Sb(0001) [R-3m] contact on K2Se(110) [Fm-3m]
functional: r2SCAN+rVV10 with HSE06 band edges
remark: this method failed a lab check: a barrier's change between two metals on one substrate
n-type barrier height: 1.38 eV
p-type barrier height: 1.58 eV

monolayer HfSe3 stacked on monolayer MoS2
functional: r2SCAN+rVV10 with HSE06 band edges
remark: this method failed a lab check: barrier for holes
ΔE_v (MoS2 relative to HfSe3): -0.520 eV

interface of InxAl1−xAs (x = 0.6875) with AlAs1−xSbx (x = 0.5625) grown on InP(001)
functional: HSE06 with spin–orbit coupling
ΔE_c (AlAs0.4375Sb0.5625 relative to In0.6875Al0.3125As): 0.648 eV
ΔE_v (In0.6875Al0.3125As relative to AlAs0.4375Sb0.5625): -0.172 eV
calculated band gap E_g of In0.6875Al0.3125As: 1.003 eV
calculated band gap E_g of AlAs0.4375Sb0.5625: 1.480 eV

monolayer MoxW1−xSe2 (x = 0.75) stacked on monolayer HfNCl
functional: r2SCAN+rVV10 with HSE06 band edges
ΔE_c (Mo0.75W0.25Se2 relative to HfNCl): 0.348 eV

P-3m1 SrMg2Bi2(0001) on Fm-3m Rb2Se(111)
functional: r2SCAN+rVV10 with HSE06 band edges
ΔE_v (SrMg2Bi2 relative to Rb2Se): 1.91 eV
ΔE_c (SrMg2Bi2 relative to Rb2Se): -0.15 eV

As-terminated ErAs(001)/GaAs(001) contact with C dopant on the interfacial As site, 1.56×10¹⁴ per cm²
functional: DFT (r2SCAN)
remark: an idealized interface; this method failed its lab check on Si and Ge
relative energy (As site in bulk-like GaAs vs. main interface site): 0.26 eV
energy at the As site in the seventh atomic layer of GaAs relative to the main interface site: 0.18 eV
relative energy (substituting for As in atomic layer 3 of GaAs, vs. main interface site): 0.00 eV
energy on the As site in the first atomic layer of GaAs relative to the main interface site: 0.76 eV
relative energy (As site in bulk-like ErAs vs. main interface site): 1.04 eV

InP(110) [F-43m] on a BaZnF4(010) [Cmc2_1] substrate
functional: r2SCAN+rVV10
work of separation W_sep: 0.70 J m⁻²
closest atomic contact across the interface: 2.33 Å
interfacial dipole: 1.09 eV

ZrN(100) [Fm-3m] on a Ga2O3(01-12) [R-3c] substrate
functional: r2SCAN+rVV10
closest atomic contact across the interface: 2.07 Å
interfacial dipole: -1.45 eV

KCl(100) [Fm-3m] covered by GaAs(110) [F-43m]
functional: r2SCAN+rVV10 with HSE06 band edges
ΔE_v (GaAs relative to KCl): 2.96 eV
ΔE_c (GaAs relative to KCl): -2.33 eV

SiO2(101) [P4_12_12] on a 1L-MoSe2 substrate
functional: r2SCAN+rVV10
remark: this method missed its lab check
film material's bulk static relative permittivity normal to the interface: 4.01
bulk electronic dielectric constant of the film material normal to the interface: 2.25

crystalline Mo3WN4 on amorphous HfO2 with 7 O/nm² between them
functional: DFT (r2SCAN)
remark: a learned potential made the glass
workfunction of the detached gate metal: 6.296 eV

Si3N4(10-10) [P31c] covered by LaGaO3(100) [Pnma]
functional: r2SCAN+rVV10 with HSE06 band edges
ΔE_v (LaGaO3 relative to Si3N4): -2.17 eV
ΔE_c (LaGaO3 relative to Si3N4): -2.81 eV

Al2O3(0001) [R-3c] covered by In4Sn3O12(001) [P-1]
functional: r2SCAN+rVV10 with HSE06 band edges
ΔE_v (In4Sn3O12 relative to Al2O3): -0.18 eV
ΔE_c (In4Sn3O12 relative to Al2O3): -5.59 eV

AlTi4N3(0001) [P6_3/mmc] on a CaNb2O4(010) [Pbcm] substrate
functional: r2SCAN+rVV10
remark: this method failed a lab check: work of separation
work of separation W_sep: 1.16 J m⁻²

SnSrO3 (Pnma)
functional: r2SCAN+rVV10
electronic band gap calculated with SOC: 2.65 eV
measured: SnSrO3 (orthorhombic, Pnma): optical gap 3.88 eV (powder, UV-Vis reflectance)

MgV2O6(10-1) [C2/m] covered by BaTe(100) [Fm-3m]
functional: r2SCAN+rVV10 with HSE06 band edges
ΔE_v (BaTe relative to MgV2O6): 3.38 eV
ΔE_c (BaTe relative to MgV2O6): 1.45 eV

Pt3Sn(111) on WO3(001) (monoclinic tungsten trioxide structure)
functional: r2SCAN+rVV10 with HSE06 band edges
n-type barrier height: 0.35 eV

Sc-on-Al or Sc-on-Ga substitutional defect at the interface of Al0.25Ga0.75As on (001) GaAs, 1.56×10¹⁴ per cm²
functional: hybrid DFT (HSE06)
relative energy (Ga site in bulk-like GaAs vs. main interface site): 0.05 eV
energy on the Ga site in the first atomic layer of GaAs relative to the main interface site: 0.02 eV
relative energy (Ga site in the 2nd atomic layer of Al0.25Ga0.75As vs. main interface site): 0.00 eV
relative energy (Ga site in bulk-like Al0.25Ga0.75As vs. main interface site): -0.01 eV

MgS(100) [Fm-3m] on a Ge4As2Te7(0001) [R-3m] substrate
functional: r2SCAN+rVV10
work of separation W_sep: 0.34 J m⁻²
closest atomic contact across the interface: 3.27 Å
interfacial dipole: 0.11 eV

In on top of F-terminated diamond(111)
functional: r2SCAN with HSE06 band edges
remark: this method failed its lab check
n-type barrier height: 0.55 eV
p-type barrier height: 4.74 eV

AgGaTe2(110) [I-42d] covered by TiO2(100) [P4_2/mnm]
functional: r2SCAN+rVV10 with HSE06 band edges
ΔE_v (TiO2 relative to AgGaTe2): -2.89 eV
ΔE_c (TiO2 relative to AgGaTe2): -0.58 eV

Cmcm Ta3N5(023) on I4/mmm Bi2O2Se(101)
functional: r2SCAN+rVV10 with HSE06 band edges
ΔE_v (Ta3N5 relative to Bi2O2Se): -0.28 eV

CuAlO2(01-12) [R-3m] on an Al4C3(0001) [R-3m] substrate
functional: r2SCAN+rVV10
work of separation W_sep: 0.95 J m⁻²
closest atomic contact across the interface: 1.93 Å
interfacial dipole: -0.23 eV

Sc3La gate electrode on Al2O3
functional: r2SCAN with HSE06 band edges
remark: a learned potential made the glass; doubtful
p-type barrier height: 4.949 eV